monoclinic Cd<sub>3</sub>HgSeS<sub>3</sub> (#6); PBE+D3(BJ) (remark: doubtful: it includes the strain energy of another functional's geometry); energy of mixing from Cd3HgSe4 and Cd3HgS4 in the Pm structure 8.467 meV/atom
monoclinic Cd<sub>3</sub>HgSe<sub>3</sub>S (#6); r2SCAN (remark: doubtful: it includes the strain energy of another functional's geometry); energy of mixing from Cd3HgSe4 and Cd3HgS4 in the Pm structure -0.702 meV/atom